Computed values

Task: estimate the PBEsol result for Ru3Zn2Si (P2/m).
Answer: DOS within ~0.4 eV of EF 0.925 states/eV per atom

Task: estimate the HSE06 result for AlHg2AgS4 (I-42m) (remark: doubtful).
Answer: mh* (harmonic average over directions) 0.711 m₀

Q: What does LDA give for CdY2Ag (P4/mmm)?
A: The E_f is -0.38 eV atom⁻¹.

Q: What does B1WC give for Ba4P2O (Cmce) ((001) biaxial strain, ε = +1%)?
A: The average volume per atom is 30.8 Å³/atom.

Q: What does HSE06 give for Ni2LaMgP2 (P-3m1) ((11-20) biaxial strain, ε = -1%)?
A: The minimum optical phonon frequency ω_min at the Γ point (imaginary modes negative) is 119.7 cm^-1.

Q: What does r2SCAN give for PbCuCs2F6 (Fm-3m) (remark: doubtful: the result may have an error that comes from the set-up or the analysis; without LO-TO splitting)?
A: The maximum zone-center phonon frequency (no LO-TO splitting) is 347 cm^-1.

Q: What does r²SCAN+rVV10 give for Nb2W2S4Te3Se (Pm)?
A: The DOS within ~0.4 eV of EF is 0.394 states/eV per atom and the maximum zone-centre vibrational frequency of the computational cell is 384.7 cm^-1.

Q: What does SG4 give for Ga3CuP2Te2 (P-4m2)?
A: The average volume per atom is 23.1 Å³/atom.

Q: What does PBEsol give for Rh10ScZr (C2/m)?
A: The DOS within ~0.4 eV of EF is 1.124 states/eV per atom, the G_VRH is 125.3 GPa, the Hill-averaged Young's modulus is 320.4 GPa, the maximum zone-centre vibrational frequency of the computational cell is 254.0 cm^-1, the ΔE_mix vs. Cmmm ZrRh5 and Cmmm ScRh5 is 0.943 meV/atom and the VRH Poisson's ratio is 0.279.

Task: estimate the r2SCAN result for Be3Cd2S3Se2 (R3m).
Answer: computed bandgap energy 1.55 eV

Q: What does HISS give for Y2ZnIn (P4/mmm)?
A: The C13 is 49.15 GPa, the C33 is 97.26 GPa, the C44 is 62.42 GPa, the VRH Poisson's ratio is 0.232, the longitudinal wave speed cL in a polycrystal is 4.457 km/s and the isotropic aggregate VS is 2.632 km/s.

Task: estimate the optB86b-vdW result for InCo2Hf (Fm-3m).
Answer: DOS within ~0.2 eV of EF 0.427 states/eV per atom, ⟨vF⟩ 3.804 10⁵ m/s, spin polarization around the Fermi energy 62.93 % and largest atomic spin magnetic moment 0.602 Bohr magnetons

Task: estimate the HISS result for MgHfIrRh (F-43m).
Answer: minimum optical phonon frequency ω_min at the Γ point (imaginary modes negative) 168.1 cm^-1

Q: What does PBEsol give for Pd4LuLaBa2P4 (C2/m)?
A: The DOS within ~0.4 eV of EF is 0.323 states/eV per atom, the G_VRH is 37.98 GPa, the Hill-averaged Young's modulus is 100.4 GPa, the maximum zone-centre vibrational frequency of the computational cell is 332.5 cm^-1, the ΔE_mix vs. P-3m1 BaLaPd2P2 and P-3m1 BaLuPd2P2 is 13.22 meV/atom and the VRH Poisson's ratio is 0.322.

Task: estimate the HSE06 result for ScPbO2F (P2_1/m).
Answer: isotropic aggregate VS 1.981 km/s and Debye temperature from elastic wave velocities 258.7 K

Task: estimate the PBEsol result for AgAuLiLa (R3m).
Answer: electron-phonon resistivity at 300 K 146.9 micro-ohm cm

Q: What does PBEsol give for Ga3Rh6ZrHf2 (Immm)?
A: The DOS within ~0.4 eV of EF is 0.298 states/eV per atom, the G_VRH is 79.65 GPa, the Hill-averaged Young's modulus is 211.7 GPa, the maximum zone-centre vibrational frequency of the computational cell is 225.3 cm^-1, the ΔE_mix vs. I4/mmm HfRh2Ga and I4/mmm ZrRh2Ga is -0.142 meV/atom and the VRH Poisson's ratio is 0.329.

Q: What does HSE06 give for MoP2 (C2/m) (at 3 GPa)?
A: The minimum optical phonon frequency ω_min at the Γ point (imaginary modes negative) is 195.6 cm^-1.

Q: What does LDA give for Hf4N (Pm-3m)?
A: The average volume per atom is 17.2 Å³/atom.

Task: estimate the HSEsol result for NiCuMoTi3 (I4/mmm) (remark: doubtful: the cell and its end members may not have kept one structure).
Answer: ΔE_mix vs. P4/mmm Ti3MoCu2 and P4/mmm Ti3MoNi2 6.579 meV/atom

Q: What does MS0 give for VW3C2Si2 (P3m1) (lattice parameters set to W3TiC2Si2 values)?
A: The DOS within ~0.2 eV of EF is 0.534 states/eV per atom.

Q: What does r2SCAN give for Pd2Co3In3 (P-62m)?
A: The average volume per atom is 16.7 Å³/atom.

Task: estimate the r²SCAN+SOC result for Ti5NbN6 (P-3m1).
Answer: average volume per atom 9.7 Å³/atom

Q: What does HSE06 give for SnSc2N (Immm)?
A: The E_f is -0.70 eV atom⁻¹.

Task: estimate the AFQMC result for SiCN2 (Pmn21).
Answer: E_coh 5.540 eV atom⁻¹

Q: What does r²SCAN+rVV10 give for NiCoTaHf (Amm2)?
A: The E_f is -0.30 eV atom⁻¹.

Task: estimate the PBEsol on HSE06 bands + SOC result for Mg3BN3 (P4/mmm) ((001) biaxial strain, ε = +1.6%).
Answer: one-third of the trace of the electron mobility tensor at 300 K 161.4 cm²/(V s), average in-plane electron mobility at 300 K (strain plane) 193.5 cm²/(V s) and electron mobility μe normal to the strain plane at 300 K 97.38 cm²/(V s)

Q: What does PBEsol give for AuIn4AlSe8 (P-42m)?
A: The E_f is -0.48 eV atom⁻¹.

Q: What does r²SCAN+rVV10 give for tetradymite Bi2Te2S (applied [1-100]–[0001] shear of +1.12%)?
A: The ΔE vs. the undeformed cell is 0.192 meV/atom and the shearing stress is 0.165 GPa.

Q: What does AM05 give for HfSnSi2O7 (C2)?
A: The effective mass of electrons is 1.15 m₀.

Task: estimate the DSH result for rhombohedral NbKO3 (R3m).
Answer: computed bandgap energy 4.66 eV

Task: estimate the r2SCAN result for NbAlMg2O6 (I4/m).
Answer: minimum optical phonon frequency ω_min at the Γ point (imaginary modes negative) -263.8 cm^-1, mean high-frequency relative permittivity 4.173, zero-frequency electronic refractive index (directional average) 2.043 and double refraction (ne − no) -0.008